First-principles data

Compound  Space group  Case  Theory  Remark  m_e* [m0]
silicon monophosphide  R3m, rhombohedral  2D sheet, 1 layer  DFT-LDA  -  0.25
Zr2Pt3Se10  C2/m, monoclinic  2D sheet, 2 layers  rVV10  -  0.64
V2OH2F2  C2/c, monoclinic  -  r2SCAN meta-GGA  doubtful  4.46
Ge6TeSe5  Cm, monoclinic  -  r2SCAN meta-GGA  doubtful  0.24
Pb2GeBr6  P-31m, trigonal  -  rev-vdW-DF2  -  0.38
germanium(II) selenide  R-3m, rhombohedral  2D sheet, 1 layer  HSE06 hybrid DFT  -  0.30
LiLuNiGe  F-43m, cubic  -  GGA-PBEsol  -  0.55
Hf4PtS10  C2/m, monoclinic  -  SCAN+rVV10  doubtful  0.92
In2Sb4Te9  Cm, monoclinic  -  HLE17  -  0.25
CaMg2CdTe4  I4/mmm, tetragonal  -  r2SCAN meta-GGA  -  0.25
ordered In0.5Ga0.5Se  P3m1, trigonal  2D sheet, 3 layers  r²SCAN+D3(BJ)  -  0.15
Rb2SrSn2Se4  C2/m, monoclinic  -  rMS-RPBEl  -  0.35